DFT results

According to r2SCAN+rVV10, a two-dimensional (2D) nanosheet of r-BN (1-layer) has a directional harmonic mean hole mass ⟨1/m_h*⟩⁻¹ of 0.645 m0.
According to DFT-PBE, t-HfO2 (remark: doubtful) has a directional harmonic mean hole mass ⟨1/m_h*⟩⁻¹ of 1.248 m0.
According to non-SCC DFTB+LJ (tight binding), a sheet of 3R-MoS2 (R3m) (2 layers) has a directional harmonic mean hole mass ⟨1/m_h*⟩⁻¹ of 0.672 m0.
At the DFT-r2SCAN level, cubic LaAlO3 (No. 221) (remark: doubtful) shows a directional harmonic mean hole mass ⟨1/m_h*⟩⁻¹ of 0.908 m0.
According to DFT-PBEsol, monoclinic B12GeC2 (No. 8) (remark: doubtful) has a directional harmonic mean hole mass ⟨1/m_h*⟩⁻¹ of 0.696 m0.
According to DFT-PBEsol, trigonal MgZnSe2 (No. 156) has a directional harmonic mean hole mass ⟨1/m_h*⟩⁻¹ of 0.337 m0, a Hill shear modulus of 19.24 GPa, a Young's modulus (Voigt–Reuss–Hill average) of 51.70 GPa, a C11 of 82.39 GPa and a C12 of 43.37 GPa.
At the RPBE level, paraelectric LiTaO3 shows a directional harmonic mean hole mass ⟨1/m_h*⟩⁻¹ of 1.814 m0.
At the optB86b-vdW level, monoclinic CuAlI4 (No. 12) shows a directional harmonic mean hole mass ⟨1/m_h*⟩⁻¹ of 0.925 m0.